Simulation summary

TaNb2W8 (C2/m, No. 12) / r2SCAN+rVV10 / density of states within about 0.4 eV of the Fermi level: 0.403 states/eV per atom
CoCu (P3m1, No. 156), nickel on the copper site (site 4 of 4), 6.25% Ni / PBEsol / density of states within about 0.4 eV of the Fermi level: 0.748 states/eV per atom / spin polarisation near the Fermi level: -48.52 % / net spin moment of the cell: 25.54 μB / largest spin moment on one atom: 1.669 μB
HfPo (P63/mmc) / r2SCAN / density of states within about 0.4 eV of the Fermi level: 0.407 states/eV per atom
Mn6BSiGe (P-6) / SOGGA / density of states within about 0.4 eV of the Fermi level: 0.917 states/eV per atom / spin polarisation near the Fermi level: 43.93 % / largest spin moment on one atom: 2.220 μB
L12 TiPt3 (Pm-3m, No. 221), zinc on the titanium site, 1 in 8 / HSE06 (remark: doubtful) / density of states within about 0.4 eV of the Fermi level: 0.244 states/eV per atom
Pt3Pd3Ge2Si (P-6), Ga substituting for Si, 25% Ga / PBEsol / density of states within about 0.4 eV of the Fermi level: 0.251 states/eV per atom
manganese monoboride (MnB) (I4_1/amd, No. 141) / N12 / density of states within about 0.4 eV of the Fermi level: 0.737 states/eV per atom / spin polarisation near the Fermi level: 24.27 % / largest spin moment on one atom: 1.725 μB
Ba2CoAgN (P4/mmm), Cl substituting for N, 1 in 6 / BEEF-vdW / density of states within about 0.4 eV of the Fermi level: 0.545 states/eV per atom
Zn3Al (P4/mmm, No. 123), nickel on the zinc site (next to 4 Al and 8 Zn), 1 in 24 / LDA / density of states within about 0.4 eV of the Fermi level: 0.281 states/eV per atom
Sr2MgAu3Al4 (P-4m2), neutral Mg-on-Au antisite (4-fold site), 30-atom cell / BEEF-vdW / density of states within about 0.4 eV of the Fermi level: 0.490 states/eV per atom
Ir4Zn3Si (I4/mmm, No. 139), neutral interstitial oxygen, 32-atom cell / HSE06 / density of states within about 0.4 eV of the Fermi level: 0.207 states/eV per atom
AuAg2In (P-3m1) / PBEsol (remark: doubtful) / density of states within about 0.4 eV of the Fermi level: 0.285 states/eV per atom